Calculated properties

At the ωB97M-V//r2SCAN+rVV10 level, the reaction Al(NMe2)* + 2 F* → Al vacancy + AlF2(NMe2)(g) at a top Al atom (originally bonded to 6 F) on (01$\bar{1}$2) surface of α-AlF$_3$ at its hexacoordinate site (1.92 nm^2 surface supercell) (remark: not checked against measurements) shows a desorption energy (E$_{des}$) of the etch product of 5.26 eV.

According to rev-vdW-DF2//r2SCAN+rVV10, the reaction Zr(dmae)* + 3 F* → Zr vacancy + ZrF3(dmae)(g) (dmae = 2-dimethylaminoethoxide) at a top Zr atom (originally bonded to 6 F; already out on the surface, 6.4 Å from its lattice site) on fluorinated monoclinic ZrO2(-111), with 18.0 F per nm² (in a rebuilt form of the surface, 1.33 nm² cell) (remark: not checked against measurements; the surface has many rebuilt forms, and lower ones may exist; the surface is metastable, as it has a lower form) has a desorption energy (E$_{des}$) of the etch product of 2.55 eV.